Computed values

monoclinic VNbSe<sub>4</sub> (#6), lattice fixed to that of NbMoSe<sub>4</sub>; rVV10; bulk modulus 45 GPa
C15 TaCo2 (Fd-3m); EAM (force field); bulk modulus 191 GPa
tetragonal tin ditelluride (SnTe<sub>2</sub>) (#140); LDA; bulk modulus 49 GPa
hexagonal RhAuS<sub>2</sub> (#194); r²SCAN; bulk modulus 116 GPa
trigonal Al<sub>3</sub>NP<sub>2</sub> (#156), lattice fixed to that of Ga<sub>3</sub>NP<sub>2</sub>; PET-OMat-S (machine-learned potential); bulk modulus 84 GPa
In3AlGa2P3Sb3 (P31m); GGA-PBEsol; bulk modulus 58 GPa
TaNbAs2P2 (Pm); GGA-PBEsol; bulk modulus 156 GPa
rhombohedral Ni<sub>6</sub>Pd (#166); MACE-MPA-0 (machine-learned potential); bulk modulus 206 GPa
LaCdPO (R-3m); MACE-MPA-0 (machine-learned potential); bulk modulus 94 GPa
orthorhombic BaGe<sub>3</sub>S<sub>4</sub> (#65); PET-OMat-S (machine-learned potential); bulk modulus 57 GPa
tetragonal Au<sub>2</sub>Ni<sub>5</sub>Sb (#139), lattice fixed to that of Ni<sub>5</sub>Mn<sub>2</sub>Sb; GGA-PBEsol; bulk modulus 326 GPa
tetragonal CuBGeS<sub>4</sub> (#82); PET-MAD-S 1.6 (machine-learned potential); bulk modulus 65 GPa
tetragonal Sc<sub>4</sub>Sb<sub>2</sub>PSe (#123); GGA-PBEsol; bulk modulus 83 GPa
rhombohedral Al<sub>2</sub>Cd<sub>3</sub>Se<sub>6</sub> (#146); MACE-MPA-0 (machine-learned potential); bulk modulus 31 GPa
monoclinic In<sub>3</sub>Ag<sub>8</sub> (#12); MACE-MPA-0 (machine-learned potential); bulk modulus 72 GPa
rhombohedral Tl<sub>2</sub>LaNaI<sub>6</sub> (#146); PET-OMat-S (machine-learned potential); bulk modulus 11 GPa
rhombohedral Zn<sub>4</sub>AuLi<sub>3</sub>Pd<sub>4</sub>Ba<sub>4</sub> (#160); PET-OMat-S (machine-learned potential); bulk modulus 37 GPa
Cr3W2 (C2/m); GGA-PBEsol; bulk modulus 291 GPa
trigonal NiMnS<sub>2</sub>O<sub>8</sub> (#164); HSE; bulk modulus 99 GPa
tetragonal Cu<sub>2</sub>PtSc<sub>3</sub> (#123); MACE-MPA-0 (machine-learned potential); bulk modulus 95 GPa
Mg2TiPb (P4/mmm), on the lattice of Mg2TiHg; r²SCAN; bulk modulus 91 GPa
tetragonal Al<sub>2</sub>Ga<sub>2</sub>Sc (#139); SevenNet-l3i5 (machine-learned potential); bulk modulus 71 GPa
rhombohedral Ag2IrBr6 (#148), in the unit cell of Ag2IrCl6; rVV10; bulk modulus 71 GPa
monoclinic Mn<sub>4</sub>SrBaO<sub>6</sub> (#12); PET-OMat-S (machine-learned potential) (remark: doubtful: it relaxed to a cell whose proportions differ from the given one's by over 8%); bulk modulus 47 GPa
SrCu4Ge3 (P4/mmm); HSE; bulk modulus 83 GPa
Zr5Se4 (I4/m); GGA-PBEsol; bulk modulus 84 GPa
tetragonal Ru<sub>2</sub>MoAl<sub>3</sub> (#123), lattice fixed to that of Ti<sub>3</sub>MoRu<sub>2</sub>; r²SCAN; bulk modulus 149 GPa
RuCuF6 (P-31c); GGA-PBEsol; bulk modulus 38 GPa
tetragonal Mg<sub>2</sub>CdHf (#123), lattice fixed to that of TiCdMg<sub>2</sub>; BEEF-vdW; bulk modulus 81 GPa
hexagonal Cu<sub>4</sub>Ti<sub>3</sub>SiGe (#174); PET-OMAD-S (machine-learned potential); bulk modulus 144 GPa
tetragonal HfY<sub>4</sub>N<sub>5</sub> (#87); PET-MAD-S 1.6 (machine-learned potential); bulk modulus 166 GPa
rhombohedral YAg<sub>2</sub>NaCl<sub>6</sub> (#146); MACE-MPA-0 (machine-learned potential); bulk modulus 27 GPa